DFT results

| Crystal | Space group | Case | Functional | Remark | Magnetic moment [μB/atom] |
|---|---|---|---|---|---|
| Pb2FeTeO6 | Fm-3m, No. 225 | - | DFT-PBE | - | 0.42 |
| KSr4Co10As10 | I4/m | - | DFT-PBE | - | 0.18 |
| K2MnF4 | I4/mmm, No. 139 | (001) plane strained biaxially by -1% | DFT-PBEsol | - | 0.00 |
| FeAs | P63/mmc, No. 194 | hexagonal wurtzite as starting point | AM05 | not the ground state | 0.83 |
| CsVMo2O8 | P-3m1, No. 164 | at p = 4 GPa | PBE+U | - | 0.17 |
| HfVSn2S8 | C2/m, No. 12 | in the unit cell of TiVSn2S8 | DFT-HSE06 | - | 0.08 |
| Cs4CdCo3F12 | C2, No. 5 | - | PBE+U | - | 0.15 |
| PrRu3C2 | P6/mmm, No. 191 | - | LAK | - | 0.32 |
| Na2CuF4 | P21/c, No. 14 | +3% [010] uniaxial strain | DFT-PBE | - | 0.14 |
| CaCu5-type LaNi5 | - | (0001) plane strained biaxially by +1.6% | DFT-PBEsol | - | 0.22 |
| Nb2Co2CuAg | Pmma, No. 51 | - | DFT-PBEsol | - | 0.17 |
| NdS | Fm-3m, No. 225 | +2.4% [001] uniaxial strain, lateral dimensions fixed | DFT-HSE06 | - | 1.56 |
| NiZn2V6O18 | P-1 | - | PBE+U | - | 0.07 |
| NbCo2Mo | P4mm, No. 99 | in the unit cell of NbW2Mo | DFT-PBEsol | - | 0.14 |
| Ta6Co16GeSi6 | Fm-3m, No. 225 | - | DFT-PBE | - | 0.00 |
| CoAgNi | P3m1, No. 156 | - | vdW-DF | doubtful | 0.00 |
| Hf2VN3 | I4/mmm | on the lattice of Hf2ZrN3 | DFT-PBE | - | 0.32 |
| Sr2LuCr3O8 | P4/mmm | - | PBE+U | - | 0.00 |
| La2CoZrO6 | P4/mmm, No. 123 | - | DFT-PBEsol | - | 0.04 |
| Pd2Co2GeSi | P-6m2, No. 187 | - | DFT-PBEsol | not the ground state; doubtful | 0.16 |
| Ti3Co3Si2Ge | P-6 | - | DFT-PBE | - | 0.04 |
| ThCr2Si2-type BaCo2As2 | - | ferromagnetic (110) planes stacked antiferromagnetically | DFT (LDA) | - | 0.00 |
| SrMnPb2 | P4/nmm, No. 129 | - | revPBE | - | 0.00 |
| FeCo9 | Amm2, No. 38 | -3% [010] uniaxial strain, lateral dimensions fixed | DFT-PBE | - | 1.68 |